a fit to the RPA's screening (on r2SCAN's bands) gives BaAg2SnS4 (I222) a range-separation parameter of 1.25 Å⁻¹.

a fit to the RPA's screening (on r2SCAN's bands) gives CuAu-I ordered InGaAs2 (P-4m2) a range-separation parameter of 1.18 Å⁻¹.